First-principles data

Task: estimate the r2SCAN+SOC result for Lu<sub>Y</sub> in YCu<sub>4</sub> in I4/mmm (16.7% Lu substitution).
Answer: density of states within about 0.4 eV of the Fermi energy 0.433 states/eV per atom

Q: What does PET-OMat-S (machine-learned potential) give for Pt5Cu3 in R-3m?
A: The mean atomic volume is 14 Å³ per atom.

Q: What does DFT (PBEsol) give for the (100) face of LiBaBi in P4/nmm (7.5 Å thick layer)?
A: The ionization potential (IP) is 3.1 eV.

Task: estimate the HSE03 result for the (100) face of Ag<sub>2</sub>GaBO<sub>4</sub> in I-4 (4.8 Å thick layer).
Answer: calculated bandgap 2.1 eV